* amorphous Ga2O3, O atom (bonded to 3 Ga at 1.88 to 2.02 Å), defect-free, quenched sample 1: HSE06 on r2SCAN geometries (remark: such values missed their lab check; a learned potential made the glass) quadrupole coupling C_Q of ¹⁷O 4.73 MHz
* non-crystalline InGaZnO₄, O atom (bonded to 2 In and 1 Ga; 3.02 Å from the defect) at interstitial H (charge -1; as a hydroxyl; nearest metals Ga at 2.4 Å, In at 2.6 Å, Ga at 2.7 Å, Zn at 2.8 Å and In at 3.3 Å): LAK on r2SCAN geometries (remark: such values missed their lab check; a learned potential made the glass; it may ionize in a larger cell; metals trap two of the electrons, and in HSE06 such forms are almost never as stable as charge +1) quadrupole coupling C_Q of ¹⁷O 5.54 MHz
* amorphous phase of In-Ga-Zn-O with 10:1:1 cation stoichiometry, O atom (bonded to 3 In; 2.78 Å from the defect) at an O vacancy holding one H (charge +1; as H on metal; the missing O was bonded to 3 In; nearest metals In at 2.1 Å, In at 2.2 Å, In at 2.3 Å, In at 3.5 Å and In at 3.8 Å): LAK on r2SCAN geometries (remark: such values missed their lab check; a learned potential made the glass) quadrupole coupling C_Q of ¹⁷O 4.88 MHz
* Ga-Zn-O in the amorphous phase (Ga:Zn at. ratio 1:1), O atom (bonded to 3 Ga at 1.80 to 1.88 Å), undefected host, quenched structure no. 2: HSE06 on r2SCAN geometries (remark: such values missed their lab check; a learned potential made the glass) quadrupole coupling C_Q of ¹⁷O 4.76 MHz
* Ga-Zn-O in the amorphous phase (Ga:Zn at. ratio 5:1), O atom (bonded to 3 Ga; 2.81 Å from the defect) at an O vacancy (charge 0; the missing O was bonded to 3 Ga; nearest metals Ga at 1.5 Å, Ga at 1.6 Å, Ga at 2.2 Å, Ga at 3.4 Å and Ga at 3.7 Å): LAK on r2SCAN geometries (remark: such values missed their lab check; a learned potential made the glass) quadrupole coupling C_Q of ¹⁷O 4.13 MHz
* Ga-Zn-O in the amorphous phase (Ga:Zn at. ratio 1:5), O atom (bonded to 3 Zn; 2.10 Å from the defect) at interstitial H (charge -1; as a hydroxyl; nearest metals Zn at 2.5 Å, Zn at 2.6 Å, Zn at 2.7 Å, Zn at 3.0 Å and Zn at 3.0 Å): LAK on r2SCAN geometries (remark: such values missed their lab check; a learned potential made the glass; it may ionize in a larger cell; metals trap two of the electrons, and in HSE06 such forms are almost never as stable as charge +1) quadrupole coupling C_Q of ¹⁷O 1.76 MHz
* amorphous phase of In-Ga-Zn-O with 4:2:3 cation stoichiometry, O atom (bonded to 3 In and 1 Zn; 3.10 Å from the defect) at interstitial H (charge -1; as H on metal; nearest metals In at 1.9 Å, In at 1.9 Å, Zn at 3.5 Å, Zn at 3.5 Å and In at 3.6 Å): r2SCAN (remark: such values missed their lab check; a learned potential made the glass; usually not the lowest form at this charge; includes a lasting rearrangement of the glass) quadrupole coupling C_Q of ¹⁷O -1.70 MHz, field-gradient asymmetry η 0.84
* amorphous phase of In-Ga-Zn-O with 1:1:4 cation stoichiometry, O atom (bonded to 2 In, 1 Ga and 1 Zn at 1.91 to 2.20 Å), undefected host, quenched structure no. 3: LAK on r2SCAN geometries (remark: such values missed their lab check; a learned potential made the glass) quadrupole coupling C_Q of ¹⁷O 1.59 MHz